formula  case  functional  remark  result
regular Si atom (as a self-trapping site) near the interface of Si4O5N2 on Si(001)  1.8 Å from interface 1 in a-Si₄O₅N₂, coordinated by 4 N  DFT-HSE06  one site in one model  net spin moment (charge state 0) 0.00 μB
a regular Hf atom (as a self-trapping site) near the interface of amorphous HfO2 on amorphous In3GaZn2O8  2.4 Å into the amorphous HfO2 from interface 1, at a site bonded to 6 O  DFT-HSE06  one site in one model  net spin moment (charge state +2) 0.00 μB
WSe₂ (2H, freestanding monolayer, 2% biaxial compression) with F in place of one Se atom  -  DFT-HSE06  such sites, shapes and spins missed their lab check  net spin moment (charge +1) 0.0 μB; distance from the F atom to its nearest neighbour, W (charge +1) 2.19 Å; Bader charge of the F atom (charge +1) -0.75 e; net spin moment (charge 0) 1 μB; distance from the F atom to its nearest neighbour, W (charge 0) 2.13 Å; Bader charge of the F atom (charge 0) -0.76 e
gallium dangling bond back-bonded to three N atoms with an Cl atom added, near the interface of Si₃N₄ on the polar faces of Al₀.₂₅Ga₀.₇₅N  0.6 Å deep in Al₀.₂₅Ga₀.₇₅N, measured from interface 1, its cation face (0001) adjoining Si₃N₄  DFT-HSE06  one site in one model; the passivant also bonds to other atoms  net spin moment (charge state +1) 1 μB; length of the Cl atom's shortest bond, to Ga (charge state +1) 2.200 Å; intrinsic atomic orbital (IAO) charge of the Cl atom (charge state +1) -0.16 e; largest Hirshfeld spin of one atom, on N (charge state +1) 0.62 μB
oxygen vacancy with added NH near the interface of orthorhombic Hf₀.₅Zr₀.₅O₂(100) on amorphous SiO₂  within orthorhombic-phase Hf₀.₅Zr₀.₅O₂ at a distance of 0.3 Å from interface 1  DFT-HSE06  one site in one model; the passivant doesn't stay bonded at the defect; its depth differs with its charge  net spin moment (charge state +3) 1 μB; largest Hirshfeld spin of one atom, on N (charge state +3) 0.56 μB
an extra Co atom in amorphous SiOₓ with x = 1.75  charge +1, mean over cells' lowest sites  DFT-r2SCAN  the glass is a bond-switching model  net spin moment 2 μB
O vacancy with added N near the amorphous Al₂O₃/amorphous InGaZnO₄ interface  d_int = 6.4 Å (in a-InGaZnO₄, from interface #1)  DFT-HSE06  one site in one model; the passivant doesn't stay bonded at the defect; its depth differs with its charge  net spin moment (charge state +5) 0.00 μB; length of the N atom's shortest bond, to O (charge state +5) 1.230 Å; intrinsic atomic orbital (IAO) charge of the N atom (charge state +5) 0.35 e
Al₂O₃/In₀.₅Ga₀.₅As(110) with Ga_As near the interface  9.1 Å into the In₀.₅Ga₀.₅As from interface 2, the lower (110) face of In₀.₅Ga₀.₅As against Al₂O₃, site bonded to 2 Ga + 2 In  DFT-HSE06  one site in one model  net spin moment (charge state 0) 0.00 μB; length of the Ga atom's shortest bond, to Ga (charge state 0) 2.408 Å; intrinsic atomic orbital (IAO) charge of the Ga atom (charge state 0) -0.17 e